Computed values

| Formula | Symmetry | Functional | Remark | MoAlGe–MoSiGe mixing energy (I4mm endmembers as reference) [meV/atom] |
|---|---|---|---|---|
| Mo2AlSiGe2 | Amm2 | WC | doubtful: it includes the strain energy of another functional's geometry | -14.57 |